TaMnIrAl (F-43m); HSE06; ΔH_f: -0.48 eV per atom
ordered MgSe₀.₈Te₀.₂ (R3m); HSE06; ΔH_f: -1.32 eV per atom
Hg3ZnS4 (P-43m); MS1; ΔH_f: -0.28 eV per atom
Ge₇STe₆ (R-3m); r2SCAN; ΔH_f: 0.00 eV per atom
ordered Ta₂Ga₀.₅In₀.₅C (P-6m2); SOGGA; ΔH_f: -0.53 eV per atom
SnPtGe (F-43m); HSE06; ΔH_f: -0.42 eV per atom
Ba₂CaB₂O₆ (R-3m); PBEsol; ΔH_f: -2.95 eV per atom
YZnNS (R-3m); r2SCAN+D3(BJ); ΔH_f: -1.11 eV per atom
pyrite-type MgO₂; rMS-RPBEl; ΔH_f: -1.60 eV per atom [experiment: formation enthalpy = -622 kJ/mol (298 K)]
V₃ZnCu (I4mm); HSE06 (remark: doubtful: it includes the strain energy of another functional's geometry); ΔH_f: 0.01 eV per atom
ordered InAs₀.₈Sb₀.₂ (I-4m2); AM05; ΔH_f: -0.18 eV per atom
ordered Ti₀.₅Zr₀.₅WN₂ (Amm2); r2SCAN+SOC; ΔH_f: -1.09 eV per atom
Ta₁₀NbV (C2/m); HSE06; ΔH_f: 0.02 eV per atom
Hf₃S₂Se₃Te (Cm); r2SCAN (remark: doubtful: it includes the strain energy of another functional's geometry); ΔH_f: -1.34 eV per atom
ScZrNi2 (Fm-3m); PBEsol; ΔH_f: -0.44 eV per atom
ordered Sc₀.₅In₀.₅N (P4mm); r2SCAN; ΔH_f: -1.02 eV per atom
IrRuPt₂O₈ (Immm); SevenNet-l3i5 (machine-learned potential); ΔH_f: -0.72 eV per atom
ZrNiSb (P6₃mc); PBEsol; ΔH_f: -0.67 eV per atom
K₄Pb₂Bi₃Sb (Cm); PBEsol; ΔH_f: -0.17 eV per atom
Mg₂LaYSc₂Pt₄ (C222); r2SCAN+SOC; ΔH_f: -1.03 eV per atom
BaSnWO6 (P312); PBEsol; ΔH_f: -2.29 eV per atom
Hf4PbSiAs6 (I-42m); HSE06; ΔH_f: -0.66 eV per atom
Au2HgTe2 (Pmmn); PET-OMat-S (machine-learned potential); ΔH_f: -0.02 eV per atom
ordered GeI₁.₂₅Br₀.₇₅ (Cm); optB88-vdW (remark: doubtful: it includes the strain energy of another functional's geometry); ΔH_f: -0.72 eV per atom
Mo₃S₄SeTe (Cm); rVV10; ΔH_f: -0.77 eV per atom
Hf₃STe₅ (R3); r2SCAN+D3(BJ); ΔH_f: -1.13 eV per atom
TaRh (P4/mmm); RPA@r2SCAN (remark: doubtful: it includes the strain energy of another functional's geometry); ΔH_f: -0.47 eV per atom
Mg3CuZn2 (P4/mmm); LDA (remark: doubtful: it includes the strain energy of another functional's geometry); ΔH_f: -0.07 eV per atom
WMoCSi (Pmm2); r2SCAN; ΔH_f: 0.04 eV per atom
Au7Sn (Fm-3m); WC; ΔH_f: -0.03 eV per atom
Mo₆Ge₂P (P-62m); r2SCAN-L (remark: doubtful: it includes the strain energy of another functional's geometry); ΔH_f: -0.13 eV per atom
BeZnSi2Sb4 (I-4); PBEsol; ΔH_f: 0.08 eV per atom